Computed values

## MgMnSn (P4/nmm)
r2SCAN meta-GGA results
DOS within ~0.4 eV of EF: 0.432 states/eV per atom
spin polarisation in the vicinity of the Fermi level: -28.96 %
largest local spin magnetic moment μ_spin: 4.062 μ_B

## K₂O₃SW (P1̄), P-for-S substitution, 1 out of 4
HSE06 hybrid DFT results
unit-cell edge length a: 13.06 Å
b: 6.267 Å
unit-cell edge length c: 7.840 Å
mean separation between the doped site and its nearest neighbour (NN): 2.346 Å
relative change in mean atomic volume: 0.952 %